| Formula | System | Method | Remark | Absolute change in vacuum-level offset upon doping [eV] |
|---|---|---|---|---|
| slab model of the monoclinic HfO$_{2}$ ($\bar{1}$11) surface (P21/c, free-standing, 6 cation layers) | each face with 2 H$_{2}$O taken up, 2 Al-for-Hf substitution plus 1 O vacancy per 44 Å² cell, dopants in the slab center | LDA on r2SCAN+rVV10 geometries | not checked against measurements; sensitive to the arrangement of H | 0.04 |